Calculated properties

According to r2SCAN+U, MnV3O8 (space group No. 8) has a shear modulus of 61.2 GPa, a Young's modulus of 161 GPa, a Poisson ratio of 0.32, a density of 4.03 g/cm³, a hydrostatic bulk modulus of 143 GPa and a universal anisotropy index of 0.55.